1. (001)-oriented tetragonal beryllium telluride surface in P4<sub>2</sub>/mnm, tetragonal: r²SCAN+rVV10 γ<sub>surf</sub> 0.5 J m-2